TASK gives a near-interface Si dangling bond with three N back-bonds at Si3N4 on both polar faces of Al0.25Ga0.75N (amorphous Si3N4 on Al0.25Ga0.75N(000-1) (N face), interface no. 2, 1.0 Å from the interface into the Si3N4) (remark: one site in one model; shallow levels aren't counted) a stable charge with the Fermi level at the VBM of Al0.25Ga0.75N of 1 e and a stable charge with the Fermi level at the CBM of Al0.25Ga0.75N of -1 e. r2SCAN gives a near-interface Ga dangling bond with three N back-bonds at SiO2 on both polar faces of Al0.25Ga0.75N (in Al0.25Ga0.75N, 0.6 Å from the metal-polar Al0.25Ga0.75N(0001)/SiO2 interface (no. 1)) (remark: one site in one model; shallow levels aren't counted) a stable charge with the Fermi level at the VBM of Al0.25Ga0.75N of 1 e and a stable charge with the Fermi level at the CBM of Al0.25Ga0.75N of 0.00 e. HISS gives O-vacancy defect near the interface between Al2O3 and Al0.25Ga0.75N(0001) (1.7 Å from the N-face Al0.25Ga0.75N (000-1) interface (interface 2) into the amorphous Al2O3, bonded to 3 Al) (remark: one site in one model; shallow levels aren't counted; the defect moves or rebonds away from this site; a lower structure may be missing) a stable charge with the Fermi level at the VBM of Al0.25Ga0.75N of 2 e and a stable charge with the Fermi level at the CBM of Al0.25Ga0.75N of 0.00 e.